Compound  Symmetry  Functional  Remark  Energy of formation [eV/atom]
LuFeSi  Cmcm  mBEEF  doubtful  -0.49
Y3Pd2Sn7  R-3m  MACE-MPA-0 (machine-learned potential)  -  -0.38
AlAsSiS  P3m1  rev-vdW-DF2  -  -0.53
NbRu4Ge3  Pmmm  PBEsol+SOC  doubtful: it includes the strain energy of another functional's geometry  -0.26
La2P  I4/mmm  r2SCAN  -  -1.12
CrRh2Ge  I4/mmm  MS0  doubtful: it includes the strain energy of another functional's geometry  -0.51
Ba2Pd3Bi3  Immm  PET-OMat-S (machine-learned potential)  -  -0.61
Ru2CuAl  P4/mmm  PBEsol  -  -0.11
MgCd2Zn3Te6  P3m1  SevenNet-l3i5 (machine-learned potential)  -  -0.52
NiCo2Sn2  Pmma  PBEsol  -  -0.17
ZnIrF6  P-31c  PBEsol  -  -1.75
VMo2Se2Te4  P3m1  PBEsol  doubtful: it includes the strain energy of another functional's geometry  -0.33
Pb7S3SeTe3  R3m  SevenNet-0 (machine-learned potential)  -  -0.49
EuAu  Cmcm  r2SCAN  doubtful: it includes the strain energy of another functional's geometry  -0.89
BaCaZnP2  Cmc21  PBEsol  -  -1.00
Sc5In4Tl  P4/mmm  PET-OMAD-S (machine-learned potential)  -  -0.47